Calculated properties

Formula & System & Functional & Remark & Result \\
\hline
Ba-doped polar orthorhombic Hf$_{0.5}$Zr$_{0.5}$O$_{2}$ (Pca2₁) with Ba on 3.12% of cation sites and charge-compensating vacancies on 1.56% of O sites & (111) film, biaxial strain ε = -1%, one Zr$_{16}$Hf$_{15}$BaO$_{63}$ quasirandom cell, lowest-lying unconstrained +P to −P path found, 32 f.u. & HSE06 on r²SCAN+rVV10 geometries & - & calculated E$_{g}$ (at the transition state) 5.40 eV \\
Sr-doped polar orthorhombic ZrO$_{2}$ (Pca2₁) with Sr on 6.25% of cation sites and charge-compensating vacancies on 3.12% of O sites & 0% biaxial strain relative to the polar phase's (111) plane, lowest-energy orientation for this phase, one Zr$_{30}$Sr$_{2}$O$_{62}$ SQS cell & HSE06 on r²SCAN+rVV10 geometries & not checked against measurements & calculated E$_{g}$ (counting any defect levels) 5.04 eV \\
wz-GaN:Mg,Zr with 8.33% Mg and 8.33% Zr as percentages of all cation sites & (0001) film, biaxial strain ε = -2%, one Ga$_{40}$Mg$_{4}$Zr$_{4}$N$_{48}$ quasirandom cell, lowest-lying unconstrained +P to −P path found, 48 f.u. & HSE06 on r²SCAN+rVV10 geometries & - & calculated E$_{g}$ (at the transition state) 3.11 eV \\
orthorhombic Pca2₁ Hf$_{0.5}$Zr$_{0.5}$O$_{2}$ & (011) thin film, in-plane biaxial strain -1%, one Hf$_{16}$Zr$_{16}$O$_{64}$ quasirandom supercell, homogeneous ferroelectric switching with the path passing through the tetragonal polymorph & HSE06 on r²SCAN+rVV10 geometries & - & calculated E$_{g}$ (at the transition state) 6.03 eV \\
Hf$_{0.5}$Zr$_{0.5}$O$_{2}$ + 12.5 at.% Ce (cation basis), orthorhombic Pbca, antipolar & +2% biaxial strain relative to the polar phase's (001) plane, lowest-energy orientation for this phase, one Hf$_{14}$Zr$_{14}$Ce$_{4}$O$_{64}$ SQS cell & r²SCAN+rVV10 & not checked against measurements & calculated E$_{g}$ (counting any defect levels) 2.33 eV \\
antipolar orthorhombic Pbca ZrO$_{2}$ with cation fractions of 3.12% silicon and 3.12% titanium & zero stress, one Zr$_{30}$SiTiO$_{64}$ special quasirandom structure (SQS) & r²SCAN+rVV10 & not checked against measurements & calculated E$_{g}$ (counting any defect levels) 3.37 eV \\
ZrSSe (Se-Zr-S from the bottom) on ZrSe$_{2}$ bilayer in AbC AbC stacking & stacking notation starts at the bottom, capitals mark anions, common in-plane lattice imposed on the layers & optB86b-vdW & not checked against measurements & calculated E$_{g}$ 0.28 eV \\
polar o-HfO$_{2}$ co-doped on the cation sublattice with Y (9.38%) and V (9.38%) & zero stress, single Hf$_{26}$Y$_{3}$V$_{3}$O$_{64}$ SQS cell, homogeneous polarization switching with polar and spacer layers interchanged & HSE06 on r²SCAN+rVV10 geometries & another path to the same state is lower & calculated E$_{g}$ (at the transition state) 3.61 eV \\
Tb-doped polar orthorhombic ZrO$_{2}$ (Pca2₁) with Tb on 6.25% of cation sites and charge-compensating vacancies on 1.56% of O sites & σ = 0, Zr$_{30}$Tb$_{2}$O$_{63}$ SQS (one configuration), lowest path found for P reversal of 32 f.u., no constraint on the path & HSE06 on r²SCAN+rVV10 geometries & 4f levels left out & calculated E$_{g}$ (at the transition state) 5.42 eV \\
Nd-doped polar orthorhombic ZrO$_{2}$ (Pca2₁) with Nd on 6.25% of cation sites and charge-compensating vacancies on 1.56% of O sites & (111) film with ε$_{xx}$ = ε$_{yy}$ = -2% in the film plane, one Zr$_{30}$Nd$_{2}$O$_{63}$ SQS supercell, homogeneous reversal, former spacer layers carrying the polarization afterwards and former polar layers acting as spacers & HSE06 on r²SCAN+rVV10 geometries & 4f levels left out & calculated E$_{g}$ (at the transition state) 4.95 eV \\
monoclinic HfO$_{2}$ (P21/c) alloyed with Y and V at 6.25% and 6.25% of the metal sites, respectively & zero stress, one Hf$_{28}$Y$_{2}$V$_{2}$O$_{64}$ special quasirandom structure (SQS) & HSE06 & not checked against measurements & calculated E$_{g}$ (counting any defect levels) 3.43 eV \\
Ca/O co-substituted zinc-blende AlN with cation-site Ca and anion-site O fractions of 2.08% and 2.08% respectively & zero stress, one Al$_{47}$CaN$_{47}$O special quasirandom structure (SQS) & r²SCAN & the same calculation in HSE06 missed its lab check & calculated E$_{g}$ (counting any defect levels) 3.36 eV \\
polar orthorhombic (Pca21) HfO2 with La on 9.38% of the cation sites and V on 9.38% of the cation sites & stress-free, one quasi-random Hf26La3V3O64 cell, uniform polarization reversal with the polar and spacer layers swapping roles & HSE06 on r²SCAN+rVV10 geometries & the polar phase is strongly distorted & calculated E$_{g}$ (at the transition state) 3.64 eV \\
perovskite-phase KTaO$_{3}$ & (110) film at -2% biaxial strain, space group Cmmm & HSE06 on r²SCAN+rVV10 geometries & not checked against measurements & calculated E$_{g}$ 3.57 eV \\
wz-GaN:Sr,Si with 8.33% Sr and 8.33% Si as percentages of all cation sites & zero stress, one Ga$_{40}$Sr$_{4}$Si$_{4}$N$_{48}$ special quasirandom structure (SQS) & HSE06 on r²SCAN+rVV10 geometries & this method missed its lab check & calculated E$_{g}$ (counting any defect levels) 2.66 eV \\
Ce-substituted Pca2₁ HfO$_{2}$, 6.25% of cation sites & (001) film with ε$_{xx}$ = ε$_{yy}$ = +1% in the film plane, one Hf$_{30}$Ce$_{2}$O$_{64}$ SQS supercell, homogeneous reversal, former spacer layers carrying the polarization afterwards and former polar layers acting as spacers & HSE06 on r²SCAN+rVV10 geometries & - & calculated E$_{g}$ (at the transition state) 4.18 eV \\